Simulation summary

Compound	Theory	Result
ClSi–Si(CH3) dimer structure (ε = +1%)	DFT-PBE	strain and crowding energy 0.07 eV per dimer; ionisation energy 4.77 eV
surface with H3C–Si(O)(O)–O–Si–SH dimers under −1.5% strain	DFT-PBE	strain and crowding energy 0.85 eV per dimer; ionisation energy 4.17 eV
Cl–Si–CH2–Si–H dimer under −1% strain	DFT-PBE	strain and crowding energy 0.37 eV per dimer; ionisation energy 4.78 eV
O-bridged dimer H–Si–O–Si(NH)–H	DFT-PBE	strain and crowding energy 1.03 eV per dimer
−1%-strained H–Si–CH2–Si(O)–OCH3 dimer	DFT-PBE	strain and crowding energy 1.11 eV per dimer; ionisation energy 3.52 eV
Si–CH2–Si dimer capped with H3C on the left and H on the right and strained by +0.5%	DFT-PBE	strain and crowding energy 0.46 eV per dimer; ionisation energy 3.80 eV
NC–Si(NH)–O–Si–H dimers at +1.5% strain	DFT-PBE	strain and crowding energy 0.98 eV per dimer
Si(O)–S–Si dimer capped with H (left) and OH (right) at a strain of +1.5%	DFT-PBE	strain and crowding energy 0.80 eV per dimer; ionisation energy 5.64 eV
Cl–Si(O)–CH2–Si–F surface dimer	DFT-PBE	strain and crowding energy 1.17 eV per dimer; ionisation energy 5.24 eV
H2N–Si–Si–Br dimer under +1.5% strain	DFT-PBE	strain and crowding energy -0.03 eV per dimer; ionisation energy 4.66 eV
H2N–Si–O–Si(O)–OH dimers at +0.5% strain	DFT-PBE	strain and crowding energy 0.25 eV per dimer; ionisation energy 4.06 eV
surface with HO–Si(O)–O–Si–Br dimers at a strain of +0.5%	DFT-PBE	strain and crowding energy 0.43 eV per dimer
surface made up of NC–Si–O–Si–F dimer units	DFT-PBE	strain and crowding energy 0.35 eV per dimer
Si–NH–Si(NH) dimer functionalized with HO– (left) and –NH2 (right) at −1% applied strain	DFT-PBE	strain and crowding energy 0.72 eV per dimer; ionisation energy 3.74 eV
Cl–Si(O)(O)–CH2–Si–OH dimers under +0.5% strain	DFT-PBE	strain and crowding energy 0.80 eV per dimer; ionisation energy 4.49 eV
H–Si–O–Si(NH)–OCH3 dimer under −1% strain	DFT-PBE	strain and crowding energy 0.85 eV per dimer; ionisation energy 3.93 eV